Computed values

| formula | symmetry | case | theory | result |
|---|---|---|---|---|
| CGePb4Sn2 | P-4m2 | 3/3 SL | DFT-PBEsol | density 7.707 g/cm^3; average nearest-neighbor distance 2.654 Å; a-axis lattice constant 4.292 Å; unit cell dimension c 40.38 Å; mean separation ⟨d⟩ between germanium and its 4 closest neighbors 2.715 Å; mean separation ⟨d⟩ between carbon and its 4 closest neighbors 2.436 Å |
| SSeSn2 | R-3m | - | DFT-PBEsol | density 5.794 g/cm^3; average nearest-neighbor distance 2.903 Å; a-axis lattice constant 4.138 Å; unit cell dimension c 20.20 Å; mean separation ⟨d⟩ between selenium and its 6 closest neighbors 2.965 Å |